HSE06 (relaxed in HSE06) predicts that one added water molecule (whole or as two hydroxyls) in amorphous In-Ga-Zn oxide (In:Ga:Zn = 2:1:2) (at a site beside a void where it rests at charge 0 as two hydroxyls, with O bonded to In at 2.11 Å, In at 2.22 Å, and O bonded to Ga at 1.85 Å, In at 2.16 Å) (remark: a learned potential made the glass; not checked against measurements, and a related check on crystals missed; one site in one model) has an energy as two hydroxyls less that as the whole molecule of -0.31 eV. HSE06 (relaxed in HSE06) gives one added water molecule (whole or as two hydroxyls) in amorphous InGaZnO4 (cooled at 270 K/ps) (at a site beside a void where it rests at charge 0 as two hydroxyls, with O bonded to Zn at 2.12 Å, In at 2.20 Å, In at 2.26 Å, and O bonded to Zn at 1.92 Å, In at 2.10 Å) (remark: a learned potential made the glass; not checked against measurements, and a related check on crystals missed; one site in one model; includes a lasting rearrangement of the glass; the glass itself moved as HSE06 relaxed it) an energy as two hydroxyls less that as the whole molecule of -0.99 eV. HISS predicts that one added water molecule (whole or as two hydroxyls) in amorphous In-Ga oxide (In:Ga = 1:5) (at a site beside a void where it rests at charge 0 as two hydroxyls, with O bonded to Ga at 1.92 Å, Ga at 2.02 Å, and O bonded to In at 2.18 Å, In at 2.21 Å) (remark: a learned potential made the glass; not checked against measurements, and a related check on crystals missed; one site in one model) has an energy as two hydroxyls less that as the whole molecule of -0.91 eV. HSE06 gives one extra H2O molecule (intact or dissociated into two OH groups) in amorphous In-Ga-Zn-O (In:Ga:Zn = 10:1:1) (mean over sites beside voids) (remark: a learned potential made the glass; not checked against measurements, and a related check on crystals missed) an energy as two hydroxyls less that as the whole molecule of -0.73 eV.